4-atom W cluster on the TiN(111) surface terminated with a monolayer of O substituting for the next N layer, non-reacted adsorption configuration by RPBE (remark: the same calculation in r2SCAN+rVV10 missed its lab check; an idealized termination) → energy of the heaped or upright form less the flat-lying form 0.25 eV
Ta_4 supported on hydroxylated α-Al₂O₃ (0001) with 15.3 bridging OH/nm², non-reacted adsorption configuration by HSE06+D3(BJ)//r²SCAN+rVV10 (remark: the same calculation in r2SCAN+rVV10 missed its lab check; rests on an intact structure that is metastable against reacting with the surface; the flat form isn't level) → energy of the heaped or upright form less the flat-lying form -0.61 eV